DFT results

With r2SCAN, from the Fermi surface, we obtain for Th4Si3Te2 in P-3m1 a directionally averaged Drude plasma energy of 3.43 eV.

Calculations on HfTaPb5Te in Pmmn, No. 59 with r2SCAN+rVV10, from the Fermi surface yield a directionally averaged Drude plasma energy of 4.75 eV.

With r2SCAN+rVV10, from the Fermi surface, we obtain for Zr3Te2 in I4/mmm, No. 139 a directionally averaged Drude plasma energy of 2.98 eV.

With r2SCAN, from the Fermi surface, we obtain for Lu3Ni2Ge3 in Cmcm, No. 63 a directionally averaged Drude plasma energy of 2.76 eV.

Calculations on Lu4Ir2Sb3 in P-3m1, No. 164 with r2SCAN, from the Fermi surface yield a directionally averaged Drude plasma energy of 2.23 eV.

With r2SCAN+rVV10, from the Fermi surface, we obtain for PdThN in P4/nmm, No. 129 a directionally averaged Drude plasma energy of 3.86 eV.

With r2SCAN+rVV10, from the Fermi surface, we obtain for NaLaRhH6 in Pmmm, No. 47 a directionally averaged Drude plasma energy of 3.29 eV.

With r2SCAN+rVV10, from the Fermi surface, we obtain for La6Ge3I5 in C2/m, No. 12 a directionally averaged Drude plasma energy of 1.69 eV.